First-principles data

Q: What does r²SCAN give for MnV₂O₄(311) [Fd3̄m]?
A: The DFT-r2SCAN adsorption energy of atomic hydrogen is -0.91 eV, the DFT-r2SCAN adsorption energy of atomic nitrogen is -1.34 eV and the r2SCAN adsorption energy of H relative to that of N is 0.43 eV.

Task: estimate the r²SCAN result for ZrIrSi(210) [Pnma].
Answer: DFT-r2SCAN adsorption energy of atomic hydrogen -0.715 eV

Q: What does r²SCAN give for Mg₂Ni₃P(0001) [R3̄m]?
A: The DFT-r2SCAN adsorption energy of atomic hydrogen is -0.77 eV, the DFT-r2SCAN adsorption energy of atomic sulfur is -2.569 eV and the r2SCAN adsorption energy of H relative to that of S is 1.80 eV.

Q: What does r²SCAN give for Ru₂Pt₃(0001) [R3̄m]?
A: The DFT-r2SCAN adsorption energy of atomic hydrogen is -0.50 eV, the DFT-r2SCAN adsorption energy of atomic sulfur is -1.564 eV and the r2SCAN adsorption energy of H relative to that of S is 1.07 eV.

Q: What does r²SCAN give for the (0001) surface of ErFe3Ge2 [P63/mmc]?
A: The DFT-r2SCAN adsorption energy of atomic hydrogen is -1.02 eV, the DFT-r2SCAN adsorption energy of atomic nitrogen is -2.50 eV and the r2SCAN adsorption energy of H relative to that of N is 1.47 eV.

Task: estimate the r²SCAN result for Zr6RuO [P-1].
Answer: DFT-r2SCAN adsorption energy of atomic hydrogen -1.04 eV and E_ads of CO (r2SCAN) -3.742 eV

Task: estimate the r²SCAN result for CaCu₆O₈(111) [Fm3̄m].
Answer: DFT-r2SCAN adsorption energy of atomic hydrogen -1.71 eV, E_ads of CH₃ (r2SCAN) -0.21 eV and r²SCAN adsorption energy difference ΔE_H − ΔE_CH₃ -1.51 eV

Q: What does r²SCAN give for ScZr₃N₄(100) [Pm3̄m]?
A: The DFT-r2SCAN adsorption energy of atomic hydrogen is -0.37 eV, the DFT-r2SCAN adsorption energy of atomic nitrogen is 0.32 eV and the r2SCAN adsorption energy of H relative to that of N is -0.68 eV.